A Zn atom (bonded to 4 O; 3.88 Å from the defect) at an O vacancy (charge 0; the missing O was bonded to 1 In and 3 Zn; nearest metals Zn at 1.7 Å, Zn at 1.8 Å, Zn at 2.1 Å, In at 2.2 Å and Zn at 2.9 Å) in amorphous In-Zn oxide (In:Zn = 1:5) was studied in DFT (r2SCAN) (remark: such values missed their lab check; a learned potential made the glass; it may ionize in a larger cell), where its quadrupole coupling C_Q of ⁶⁷Zn equals 25.8 MHz and its field-gradient asymmetry η equals 0.35.
An O atom (neighbours Ga at 1.84 Å (which has 4 O), Ga at 1.88 Å (4 O), In at 2.29 Å (6 O), Zn at 2.39 Å (5 O); 3.27 Å from the defect) at interstitial H (charge -1; as H on metal; nearest metals Ga at 1.5 Å, Zn at 2.3 Å, Ga at 2.5 Å, Ga at 2.9 Å and Zn at 3.0 Å) in InGaZnO4 in the amorphous state was studied in r²SCAN ΔSCF (remark: not checked against measurements; a learned potential made the glass; the structure isn't a minimum in HSE06; usually not the lowest form at this charge; without the cell's charged background, about 0.2 eV higher per unit of positive charge), where its core-level O 1s binding-energy shift (relative to its element's mean in the defect-free film) equals 0.24 eV.
The reaction Zn* + 2 F* + PMe3(g) → Zn vacancy + ZnF2(PMe3)(g) at a top Zn atom (originally bonded to 5 F) on ZnF2(110) (1.65 nm² cell) was studied in ωB97M-V//r²SCAN+rVV10 (remark: not checked against measurements), where its overall reaction energy per atom removed equals 2.86 eV.
The reaction SiH4(g) + Cl* → H* + SiH3Cl(g) (exchange with a surface group; the two bonds swap partners) at a surface Ge atom on Ge(111)-Cl surface (1.25 nm² surface cell) was studied in HSE06-D3(BJ)//r²SCAN+rVV10 with a ωB97M-V cluster correction (remark: not checked against measurements), where its activation barrier (from the adsorbed state) equals 1.97 eV, its transition-state energy (relative to the separated reactants) equals 1.81 eV, its reverse barrier (from the adsorbed products) equals 2.34 eV and its overall barrier (largest rise from any state to a later one, desorption included) equals 1.97 eV.
Within DD-PBE0 + transition-state theory with r²SCAN prefactors, oxygen vacancy in 1:4:1 amorphous In-Ga-Zn oxide (In:Ga:Zn cation ratio) (remark: a learned potential made the glass; not checked against measurements) is found to have a standard deviation over samples of the activation energy of the defect's diffusivity (charge +2, 100 to 400 °C) of 0.36 eV.
Within rev-vdW-DF2, solid In(C7H9O2)3 (C7H9O2 has SMILES CC(=O)C1=C([O-])CCC1) (hypothetical molecular crystal, P21/c, primitive cell containing 4 f.u., structure prototype: the Al analog) (remark: this method missed its lab check on differences between like compounds; this functional's sublimation energies depend on the pseudopotentials) is found to have a static sublimation energy (no vibrations) of 189.7 kJ/mol, a sublimation enthalpy at 298 K (estimated as the static energy minus 2RT) of 184.7 kJ/mol, an energy to separate the crystal into unrelaxed molecules of 194.0 kJ/mol and an energy change of a free molecule on relaxing from its shape in the crystal of -4.3 kJ/mol.
Within CCSD(T)//PBE0-D3(BJ), the gas-phase reaction Rh(CH2CHCH2)3 → Rh(CH2CHCH2) + CH2CHCH2CH2CHCH2 (remark: the same calculation in ωB97M-V missed its lab check on main-group barriers; the saddle lies below the separated products) is found to have an activation enthalpy at 298 K (one step) of 118.7 kJ/mol.
Within RPBE//r²SCAN+rVV10, the etch step ClF3(g) → Cl (on 3 Ta) + 3 F (each on 3 Ta) (ClF3 breaking its Cl-F bond) on uncovered Ta(110) surface (1.23 nm² surface cell) (remark: not checked against measurements) is found to have a reaction energy (from the separated reactants to the product) of -13.39 eV.
Within HSE06-D3(BJ)//r²SCAN+rVV10, the reaction O-[C4H12NSi]* + MoO2Cl2 → O-MoOCl2(O[C4H12NSi])* at a full inhibitor layer of (dimethylamino)trimethylsilane (bound by SiMe3(NMe2) → SiC4H12N* + CH3*; 0.9 per nm²) on bare a-Al2O3 (1.11 nm² supercell) (remark: not checked against measurements; an unconfirmed saddle; one patch of a glass that a learned potential made) is found to have a transition-state energy (relative to the separated reactants) of 1.06 eV and an activation barrier (from the adsorbed state) of 2.68 eV.
A free-standing 0.62 nm diameter [001] nanowire of RhSi (Pnma, #62) (14-atom Rh7Si7 repeat unit, axial transport at 300 K) was studied in PBEsol on rescaled r²SCAN geometries (remark: not checked against measurements), where its ballistic conductance (Fermi level shifted by -0.2 eV) equals 0.704 G₀, its ballistic conductance (Fermi level shifted by -0.1 eV) equals 1.06 G₀, its ballistic conductance (Fermi level shifted by +0.1 eV) equals 1.34 G₀ and its ballistic conductance (Fermi level shifted by +0.2 eV) equals 1.35 G₀.
Within optB88-vdW//rev-vdW-DF2, atomic P adlayer on Al/Ni-terminated NiAl(110) (surface cell area 0.94 nm²) (remark: not checked against measurements) is found to have a mean formation energy per adsorbate (14.9 per nm², against PH3(g) and H2(g)) of -0.46 eV and a mean formation energy per adsorbate (17.0 per nm², against PH3(g) and H2(g)) of -0.40 eV.
Within LDA + Kubo-Greenwood on PBEsol geometries, randomly placed interstitial N atoms in Ti (P63/mmc) (3.1 per 100 lattice sites, atoms at rest, averaged over directions) (remark: not checked against measurements; the extrapolation to zero broadening is over 20% unsure; may be somewhat high, as the method gives the perfect crystal a resistivity too) is found to have a residual resistivity of 35.7 μΩ cm and a residual resistivity per defect concentration of 11 μΩ cm per % of sites.
Within PBE0-D3(BJ), the gas-phase reaction Fe(Me-amd)3 → Fe(Me-amd)2 + Me-amd (Me-amd: N,N'-dimethylacetamidinato) (remark: not checked against measurements; a ground state's spin is unsure) is found to have a bond dissociation enthalpy at 298 K of 176.7 kJ/mol and a reaction entropy at 298 K and 1 bar of 180 J/(mol K).
an W_3 cluster adsorbed on the α-cristobalite SiO2(101) surface at a coverage of 4.9 single silanols/nm² (minimum-energy configuration found, non-reacted with the surface) was studied in rev-vdW-DF2 (remark: the same calculation in r2SCAN+rVV10 missed its lab check; may include a change of the surface itself; rests on an intact structure that is metastable against reacting with the surface), where its energy to detach one atom as an isolated adatom equals 5.33 eV.
A Mo(Ga) center in zincblende GaP (F-43m, #216) (charge state +1, 2 unpaired electrons, free-carrier scattering neglected, defect concentration 1 × 10²⁰ cm⁻³) was studied in PBEsol (partly with r²SCAN force constants) + T-matrix and Boltzmann transport (remark: the same calculation in r2SCAN missed its lab check on dopants that give free carriers; leaves out scattering by the defect's spin or reorientation; from a small supercell, whose images affect the defect strongly), where its lattice thermal conductivity at 300 K (with only the defect's mass change) equals 75.4 W/(m K).
Within optB88-vdW on rev-vdW-DF2 geometries, an ordered monolayer of the phosphonic acid C12H27O3P (R-PO(OH)2 → RPO3H* + H*, R = dodecyl, H* on a surface anion) on bare rutile TiO2(110) (remark: not checked against measurements; sensitive to the slab's thickness; a small difference, which magnifies errors; at one density or more, protons moved, so the layer isn't quite the equation's product) is found to have a reaction energy per added molecule (on going from 2.61 to 3.49 per nm², negative if favourable) of -3.3 eV.